DFT results

hexagonal BaNiO3 (P6_3mc), biaxially strained by +2% in the (10-10) plane; DD-PBE0; calculated direct band gap: 3.040 eV
orthorhombic Bi2TeO6 (Aea2); HSE06; calculated direct band gap: 2.784 eV; median energy of optical excitations: 8.306 eV
RaPtCl6 (R-3m), +1.5% biaxial strain in the (0001) plane, other dimensions held; PBEsol; calculated direct band gap: 1.567 eV
Si2CN4 (Aea2), -0.5% uniaxial strain along [010]; HSE06; calculated direct band gap: 5.874 eV; hole effective mass (harmonic mean over directions): 1.822 m0; E_strained − E_unstrained: 0.388 meV/atom; uniaxial stress (+ tensile, − compressive): -1.844 GPa
NaSnCl3 (Cm); WC; calculated direct band gap: 3.216 eV
rhombohedral SnGe11Si2 (R3m); r²SCAN (remark: doubtful: the gap is so narrow that the bands may be crossed or inverted); calculated direct band gap: 0.034 eV
orthorhombic GeSiO4 (Fdd2), +3% strain along [001], no Poisson relaxation; r2SCAN0; calculated direct band gap: 7.330 eV
monoclinic SnGeBi4Te8 (Cm), uniaxial [010] strain of +3%; HSE06@PBE (remark: doubtful: the k-points may have missed a band edge, or a crossing of bands); calculated direct band gap: 0.320 eV
HfSHCl (R3m); HSE06+D3(BJ); calculated direct band gap: 3.422 eV; hole effective mass (harmonic mean over directions): 0.791 m0
rhombohedral SnBiSe3 (R-3), biaxially strained by +0.8% in the (0001) plane; r2SCANh; calculated direct band gap: 0.744 eV
trigonal W2SnS6 (P3m1), (0001)-plane biaxial strain: -3%, cell clamped out of plane; HSE06+D3(BJ); calculated direct band gap: 1.732 eV
rhombohedral Ga3AlN3P (R3m), biaxially strained by -1% in the (0001) plane; HSE06; calculated direct band gap: 0.878 eV; E_strained − E_unstrained: 3.142 meV/atom; mean in-plane stress (negative in compression): -3.760 GPa
monoclinic La2YCu3O6 (C2/m), biaxially strained by -1.5% in the (001) plane; HSE06; calculated direct band gap: 3.969 eV
Rh2O3(II)-type In2O3; PBE0; calculated direct band gap: 3.179 eV; vs experiment: In2O3 (Ia-3): band gap 2.6 eV
monoclinic C6H7NTe3 (P2_1/m); SG4; calculated direct band gap: 0.331 eV
monoclinic La4PdO7 (C2/m), uniaxial [001] strain of +1%; r²SCAN; calculated direct band gap: 1.159 eV